| Crystal | Case | Functional | Remark | Result |
|---|---|---|---|---|
| α-cristobalite SiO2(101) with 4.9 single silanols per nm² | band of the bend of CH bonded to two C (the 4th highest in wavenumber of 7 such; 2 modes per cell) at the reacting site after the step O-H* + SiPh(OMe)3 → O-SiPh(OMe)2* + MeOH, 1.6 nm² cell | PBEsol | not checked against measurements; the product may have lower forms; rough, from few k-points | IR band intensity per simulation cell (sum over both field directions parallel to the surface) 0.2 km/mol |
| 2×1-reconstructed (100) face of silicon with one hydrogen atom chemisorbed on every dimer atom | band of the symmetric Si-Cl stretch of Cl bonded to Si (mixed with the Si-Si stretch of Si bonded to C, two Cl and Si; one mode per cell) at the reacting site after the step Si-H* + Si(nPr)Cl3 → Si-Si(nPr)Cl2* + HCl, slab model with a cell area of 1.2 nm² | PBEsol | not checked against measurements; the product may have lower forms | surface-normal component of the infrared intensity per cell 12 km/mol |